Computed values

According to DFT-PBEsol, Sc4TiO4 in I4/m (on the lattice of Sc4TiN4) has a density of states within about 0.2 eV of the Fermi level of 0.621 states/eV per atom.
According to r2SCAN+SOC, In₂ZnLa₃ in P4/mmm (under biaxial strain of +1.5% in the (001) plane) has a density of states within about 0.2 eV of the Fermi level of 0.825 states/eV per atom, an energy relative to the unstrained cell of 2.357 meV/atom and a mean in-plane stress, positive in tension of 0.821 GPa.
At the LAK level, Au₆PdMg in I4/mmm shows a density of states within about 0.2 eV of the Fermi level of 0.284 states/eV per atom.
At the DFT-HSE06 level, La₂AsTe in R3̄m (+1% (112̄0) biaxial strain, out-of-plane dimension fixed) shows a density of states within about 0.2 eV of the Fermi level of 0.372 states/eV per atom, a mean Fermi velocity of 6.302 10⁵ m/s, an energy relative to the unstrained cell of 2.922 meV/atom and a mean in-plane stress, positive in tension of 1.430 GPa.
According to rev-vdW-DF2, Mo8NbW in P-1 has a density of states within about 0.2 eV of the Fermi level of 0.554 states/eV per atom.
According to SG4, Sb4GaNAs4 in I-4 has a density of states within about 0.2 eV of the Fermi level of 0.268 states/eV per atom.
According to DFT-r2SCAN, Bi₂CdSiN₄ in I4̄2m (at 10 GPa) has a density of states within about 0.2 eV of the Fermi level of 0.075 states/eV per atom.
At the HSE12s level, SnIn₂AgAu₂ in P4̄m2 shows a density of states within about 0.2 eV of the Fermi level of 0.278 states/eV per atom.
According to DFT-HSE06, GaLaSi in C2/m has a density of states within about 0.2 eV of the Fermi level of 0.226 states/eV per atom.
At the r2SCAN+rVV10 level, GaFe₅ in Cmmm (under biaxial strain of +0.8% in the (001) plane) shows a density of states within about 0.2 eV of the Fermi level of 0.542 states/eV per atom, a spin polarisation near the Fermi level of -34.24 % and a largest spin moment on one atom of 2.823 μB.
At the v2-sregTM level, Al₃Pd₂Y in P6/mmm (under biaxial strain of +3% in the (101̄0) plane) shows a density of states within about 0.2 eV of the Fermi level of 0.417 states/eV per atom.
According to DFT-PBEsol, Ca2IrCuC in P4/mmm has a density of states within about 0.2 eV of the Fermi level of 0.353 states/eV per atom, a shear modulus (Hill average) of 44.77 GPa, a Young's modulus (Hill average) of 113.9 GPa, an elastic constant C11 of 138.2 GPa, an elastic constant C12 of 14.43 GPa and an elastic constant C13 of 26.14 GPa.
According to DFT-r2SCAN, HfZr2VN4 in P-6m2 has a density of states within about 0.2 eV of the Fermi level of 0.464 states/eV per atom.
At the DFT-HSE06 level, Ta3Nb3Ir2 in Pmm2 shows a density of states within about 0.2 eV of the Fermi level of 0.328 states/eV per atom.
At the DFT-PBEsol level, GaPt₂Ag in I4/mmm shows a density of states within about 0.2 eV of the Fermi level of 0.262 states/eV per atom, a mean Fermi velocity of 9.639 10⁵ m/s, a Drude plasma energy (mean over directions) of 6.928 eV, a Drude plasma energy (in the basal plane) of 6.141 eV, a Drude plasma energy (along c) of 8.280 eV and a resistivity times mean free path, ρλ (mean over directions) of 10.82 10⁻¹⁶ Ω m².
According to DFT-r2SCAN, CV₂ in P3̄m1 (-2.4% strain applied along the [112̄0] axis) has a density of states within about 0.2 eV of the Fermi level of 0.394 states/eV per atom, an energy relative to the unstrained cell of 7.447 meV/atom and a uniaxial stress, positive in tension of -9.473 GPa.
According to DFT-HSE06, AlW₂ in I4/mmm (in the unit cell of V₂Al) has a density of states within about 0.2 eV of the Fermi level of 0.637 states/eV per atom and a mean Fermi velocity of 4.367 10⁵ m/s.
According to WC, Zr4PdAg in Cmmm has a density of states within about 0.2 eV of the Fermi level of 0.558 states/eV per atom.
At the DFT-HSE06 level, ZnW₃ in Pm3̄n (in the unit cell of Nb₃Zn) shows a density of states within about 0.2 eV of the Fermi level of 0.293 states/eV per atom.
According to BEEF-vdW, Cu₄CaAs₂ in R3̄m (applied [0001]–[11̄00] shear of +6.75%) has a density of states within about 0.2 eV of the Fermi level of 0.167 states/eV per atom, an energy relative to the unstrained cell of 4.639 meV/atom and a shear stress of 1.353 GPa.
According to SCAN, GaBAsSb in Pmm2 has a density of states within about 0.2 eV of the Fermi level of 0.032 states/eV per atom.
According to OFR2, ScNi4Sb in F-43m (remark: doubtful: the average over energy may be far from the value at the Fermi level itself, and can even change the other way) has a density of states within about 0.2 eV of the Fermi level of 0.984 states/eV per atom.
According to PBEsol+D3(BJ), RbSr2Ca3 in P4/mmm (on the lattice of BaSr2Ca3) has a density of states within about 0.2 eV of the Fermi level of 1.126 states/eV per atom.
At the r2SCAN+D3(BJ)+SOC level, RhPtB₂ in I4̄m2 (at 1.5 GPa) shows a density of states within about 0.2 eV of the Fermi level of 0.458 states/eV per atom and a mean Fermi velocity of 4.858 10⁵ m/s.